First-principles data

| compound | functional | acceptor level [eV] |
|---|---|---|
| GaP with 24% GaAs, doped with 10^18.5 cm⁻³ Be, grown at 950 °C with anion share 0.5 | HSE (33% exact exchange) with charged-cell correction | 0.0347 |
| GaAs–AlAs alloy (45% AlAs) doped with Zn to 10^18.6 cm⁻³, grown at 520 °C, anion share 0.5 and a hydrogen partial pressure of 10^−3 bar, with a post-growth anneal at 350 °C | HSE (33% exact exchange) with Kumagai-Oba correction | 0.0602 |
| 35% CuBr-alloyed CuI:Li (N_Li = 10^17.5 cm⁻³, T_growth = 250 °C, anion share = 1) | HSE (33% exact exchange) with PBEsol spin-orbit shift | 0.181 |
| crystal of ZnTe grown at anion share 1 and a temperature of 900 °C, with lithium doping of 10^19 per cm³ | HSE (33% exact exchange) with PBEsol spin-orbit shift | 0.0447 |